rhombohedral Mg2Pb3S5 in R-3m, #166, ε_[1-100] = +1%, uniaxial | r²SCAN | average strain perpendicular to the loading direction -0.297 %
Ga2AlAsSb2 in I-4m2, -3% uniaxial strain along [110] | GGA-PBEsol | average strain perpendicular to the loading direction 0.833 %
dhcp palladium in P6_3/mmc, #194, ε_[11-20] = -1.6%, uniaxial | r²SCAN | average strain perpendicular to the loading direction 0.656 %
Ba3NiO4 in R-3c, -2.4% uniaxial strain along [11-20] | r²SCAN | average strain perpendicular to the loading direction 0.818 %
trigonal SnGeSi4 in P3m1, #156, ε_[0001] = -0.8%, uniaxial | r²SCAN | average strain perpendicular to the loading direction 0.146 %
rhombohedral NaAgF6 in R-3, #148, ε_[1-100] = -1%, uniaxial | r²SCAN | average strain perpendicular to the loading direction 0.343 %
Ba4N2HI in R-3m, +1.5% uniaxial strain along [0001] | r²SCAN | average strain perpendicular to the loading direction -0.326 %
Sc2HfInC in P4/mmm, +1.5% uniaxial strain along [110] | r²SCAN | average strain perpendicular to the loading direction -0.258 %
rhombohedral Hg5SSeTe3 in R3m, #160, ε_[0001] = +1%, uniaxial | r²SCAN | average strain perpendicular to the loading direction -0.304 %
rhombohedral In7PAs6 in R3m, #160, ε_[11-20] = -2%, uniaxial | r²SCAN | average strain perpendicular to the loading direction 0.542 %
rhombohedral CsAcSeTe in R3m, #160, ε_[0001] = -2.4%, uniaxial | HSE06 | average strain perpendicular to the loading direction 0.627 %
trigonal K2AgIrCl6 in P-3m1, #164, ε_[1-100] = +1%, uniaxial | HSE06 | average strain perpendicular to the loading direction -0.183 %
tetragonal CsLiI2 in P4/nmm, #129, ε_[001] = -3%, uniaxial | r²SCAN | average strain perpendicular to the loading direction 0.324 %
β-beryllium monoxide, ε_[001] = +1%, uniaxial | r²SCAN | average strain perpendicular to the loading direction -0.233 %
hexagonal LiIBr2 in P6_3/mmc, #194, ε_[1-100] = +1%, uniaxial | r²SCAN | average strain perpendicular to the loading direction -0.201 %
trigonal Pt3Se4Te2 in P3m1, #156, ε_[11-20] = -0.8%, uniaxial | r²SCAN+D3(BJ) | average strain perpendicular to the loading direction 0.402 %
trigonal Rh2In3 in P-3m1, #164, ε_[0001] = -2.4%, uniaxial | r²SCAN | average strain perpendicular to the loading direction 0.690 %
tetragonal AuGaTe2 in I-42d, #122, ε_[110] = +1.2%, uniaxial | GGA-PBEsol | average strain perpendicular to the loading direction -0.396 %
CuAu-type InGaP2, ε_[001] = +1%, uniaxial | r²SCAN | average strain perpendicular to the loading direction -0.329 %
tetragonal CsZnTlF4 in I4mm, #107, ε_[001] = +2%, uniaxial | r²SCAN | average strain perpendicular to the loading direction -0.382 %
trigonal Hg3SSe2 in P3m1, #156, ε_[11-20] = -2.4%, uniaxial | r²SCAN | average strain perpendicular to the loading direction 0.883 %
2H-tungsten(IV) telluride, ε_[0001] = +2%, uniaxial | r²SCAN+rVV10 | average strain perpendicular to the loading direction -0.113 %
K2HgSiSe4 in I-42m, -2.4% uniaxial strain along [001] | r²SCAN | average strain perpendicular to the loading direction 0.460 %
Zn2SiO4 in I-42m, +0.5% uniaxial strain along [001] | r²SCAN | average strain perpendicular to the loading direction -0.211 %
tetragonal KMg4SbBi2 in P4/mmm, #123, ε_[001] = +1.6%, uniaxial | HSE06 | average strain perpendicular to the loading direction -0.172 %
trigonal lithium iodide in P-3m1, #164, ε_[1-100] = +1%, uniaxial | HSE06+D3 | average strain perpendicular to the loading direction -0.435 %
Ag2CuSiTe4 in I-42m, +1% uniaxial strain along [001] | r²SCAN | average strain perpendicular to the loading direction -0.436 %
Hf2ZrSe2Te4 in P3m1, -1.6% uniaxial strain along [11-20] | r²SCAN+D3(BJ) | average strain perpendicular to the loading direction 0.306 %
1T-platinum(IV) selenide in P-3m1, #164, ε_[11-20] = +1%, uniaxial | r²SCAN+D3(BJ) | average strain perpendicular to the loading direction -0.592 %
rhombohedral Sc4In3N7 in R3m, #160, ε_[0001] = -1.5%, uniaxial | r²SCAN | average strain perpendicular to the loading direction 0.297 %
orthorhombic Si2CGe in Pmm2, #25, ε_[010] = -2.25%, uniaxial | GGA-PBEsol (remark: doubtful: the k-mesh, or the interpolation on it, may be too coarse) | average strain perpendicular to the loading direction 0.896 %
tetragonal V3Ni2 in I4/mmm, #139, ε_[001] = -1%, uniaxial | r²SCAN | average strain perpendicular to the loading direction 0.292 %